Computed values

According to HSE06, Ba2CeSbO6 (C2/m) has a computed minimum direct band gap of 3.23 eV.

At the r2SCAN level, AgAuP3 (C2/m) shows a linear pressure coefficient of Eg of -50.9 meV/GPa, a computed band-gap deformation potential dE_g/d ln V of 3.80 eV, a computed derivative of the smallest direct gap with respect to ln V of 3.44 eV and a bulk modulus B of 74.6 GPa.

At the r2SCAN level, La5Al5Sn (P-6m2) shows a bulk modulus B0 of 58 GPa.

According to r2SCAN, Cu9SbAs2S12 (I-42m) has an As 4s-band center vs. EF (occupied states) of -13.25 eV, a 4p orbital population per As atom (occupied states) of 2.7, a 3p orbital population per S atom (occupied states) of 4.7 and a S 3p-band center vs. EF (occupied states) of -4.48 eV.

According to r2SCAN, Cs2SrCu2H6 (R-3m) has a me* (DOS) of 2.1 mₑ, a NC (300 K) of 7.7e+19 per cm³, an energy difference between the first and second conduction bands of 0.93 eV, a hole effective mass mh* of 6.5 mₑ, a valence-band density-of-states effective mass of 19 mₑ and a Nv at 300 K of 2e+21 per cm³.

At the r2SCAN+U+rVV10 level, K3Ag2MnCl9 (P-3m1) shows a volume per atom of 25.1 A^3/atom.

According to r2SCAN, Na4MgNp3N8 (R-3m) has a computed electronic band gap of 1.02 eV.

At the r2SCAN+rVV10 level, Y8PtAs3Te4 (R-3m) shows a DOS at EF with SOC of 0.46 per eV per atom.

At the r2SCAN level, Mg2In5 (I4/mmm) shows an unscreened plasma frequency of 4.48 eV, a vF,rms of 8.78 ×10⁵ m/s, a ρ0 × λ of 23.0 ×10⁻¹⁶ Ω m², a lowest free-carrier plasma energy of 3.64 eV, a maximum Drude plasma frequency of 4.84 eV and a resistivity–mean free path product along the best axis of 20.3 ×10⁻¹⁶ Ω m².

According to r2SCAN, PbCePuO2 (I4mm) has a lead site moment of -0.08 Bohr magnetons, a cerium site moment of 0.74 Bohr magnetons, a plutonium site moment of 4.26 Bohr magnetons and an oxygen site moment of -0.05 Bohr magnetons.

At the r2SCAN+rVV10 level, Na4La3ScTe8 (R-3m) shows a distance between the nearest scandium and tellurium atoms of 3.01 angstrom, a distance between the nearest lanthanum and tellurium atoms of 3.20 angstrom and a distance between the nearest sodium and tellurium atoms of 3.20 angstrom.

According to r2SCAN, Sc11Ag4Al9 (Cmmm) has a volume per atom of 19.4 A^3/atom.

At the r2SCAN level, Ti2Ta3Nb2 (C2/m) shows a Ti 3d contribution to N(EF) in states per eV per Ti atom of 1.49, a Ta 5d contribution to N(EF) in states per eV per Ta atom of 1.06 and a Nb 4d contribution to N(EF) in states per eV per Nb atom of 1.13.

At the r2SCAN+rVV10 level, FeNbTe4 (Pmn21) shows an E_form of -0.30 eV/atom.

According to r2SCAN, Sc4CoRu2Sn (R-3m) has a stiffness coefficient c11 of 190 GPa, a stiffness coefficient c12 of 92.0 GPa, a stiffness coefficient c13 of 76.3 GPa, a stiffness coefficient c33 of 195 GPa, a stiffness coefficient c44 of 52.6 GPa and a stiffness coefficient c14 of -9.6 GPa.

At the r2SCAN+U+rVV10 level, CsYCrCl6 (C2) shows an E_form of -2.13 eV/atom.